ωB97M-V/C-PCM//B3LYP-D4 with no outer waters gives the substitution equilibrium [HfF(H2O)7]³⁺ + F⁻ ⇄ [HfF2(H2O)6]²⁺ + H2O in aqueous medium (remark: the same calculation in ωB97M-V/SMD missed its lab check) a log stability constant (log₁₀ K) at 25 °C of 34.0.